{"formula": "ordered CdSe0.5Te0.5", "sg": "P-4m2, #115", "case": "+3% biaxial strain in the (001) plane, other dimensions held", "xc": "DFT-PBEsol", "remark": "doubtful", "strain energy per atom [meV per atom]": 15.01}
{"formula": "Nb1 Si2 Zr1", "sg": "Pmmm, #47", "xc": "r²SCAN+rVV10", "computed band gap Eg [eV]": 0.00}
{"formula": "S1 Te7 Ti2 W2", "case": "2D form", "xc": "DFT (LDA)", "work function Φ [eV]": 5.06}
{"formula": "N5 Nb4 Zr1", "sg": "I4/mmm, #139", "xc": "DFT (LDA)", "computed band gap Eg [eV]": 0.00}